| Crystal | Symmetry | Theory | Mean electron effective mass [m_e] |
|---|---|---|---|
| Cs3TlZn2Br8 | P-3m1, #164 | r2SCAN+rVV10 | 0.46 |
| CaPdO3 | P21/m | r²SCAN | 2.70 |